DFT results

CdMg₂Te₄Zn [I4̄, tetragonal]; LDA; electron effective mass 0.11 m_0
BiO₄Sb [Cm, monoclinic]; PBEsol; electron effective mass 1.03 m_0
Be₃MgS₃Se [P3m1, trigonal]; r2SCAN (remark: doubtful); electron effective mass 0.53 m_0
K₂O₈PbSSe [R3m, rhombohedral]; MN15-L (remark: doubtful); electron effective mass 0.93 m_0
InGaAl2Sb4 [P-4m2]; PBEsol (remark: doubtful); electron effective mass 0.04 m_0
Fr3LuF6 [I4/m]; BEEF-vdW; electron effective mass 0.43 m_0
Cl₆Ge₂RbTl [R3, rhombohedral]; HSE06 (remark: doubtful); electron effective mass 0.76 m_0
BrC₂N₂Na [C2/m, monoclinic]; r2SCAN; electron effective mass 1.93 m_0
CaGaH₅ [F4̄3m, cubic]; MS2; electron effective mass 0.44 m_0
CuAgCdSiS2Te2 [C2]; r2SCAN; electron effective mass 0.16 m_0
BeS₂Zn [P3m1, trigonal]; WC; electron effective mass 0.46 m_0
RuSbAs [Pmn21]; HSE06; electron effective mass 0.59 m_0
AlBa₂NbO₆ [Fm3̄m, cubic]; LDA (remark: doubtful); electron effective mass 0.89 m_0
Ca₂SnTe₃ [P3̄m1, trigonal]; MVS; electron effective mass 0.41 m_0
O₂SSb₂ [P2₁/m, monoclinic]; SCAN+rVV10; electron effective mass 0.83 m_0
RbInO2 [R-3m]; r2SCAN; electron effective mass 0.30 m_0